1. BaSr3N4Cl2 (P1): HSE06 hybrid DFT energy of mixing from Sr2N2Cl and Ba2N2Cl in the C2/c structure 7.653 meV/atom